Computed values

[DFT (PBEsol)] Cs₂ZrSe₃ (Cmcm, orthorhombic): calculated energy band gap = 1.23 eV
[DFT (PBEsol)] Cd₃MgS₂Te₂ (R3m, rhombohedral): stiffness matrix element C44 = 12.22 GPa, Poisson's ratio from the Hill-averaged bulk and shear moduli = 0.360, longitudinal wave speed cL in a polycrystal = 3.687 km s⁻¹, polycrystalline transverse sound velocity = 1.725 km s⁻¹, ΘD (elastic) = 188.6 K
[PET-OMAD-S (machine-learned potential)] K₂CdBr₂Cl₂ (C2/m, monoclinic), under biaxial strain of -2.25% in the (001) plane: wavenumber of the lowest-lying optical phonon at the Brillouin zone centre (negative if imaginary) = 52.95 cm⁻¹
[DFT (r2SCAN)] PdCu₅ (P6̄2m, hexagonal), keeping the PdZn₅ lattice: out-of-plane (c-axis) ρλ product = 9.508 10⁻¹⁶ Ω m²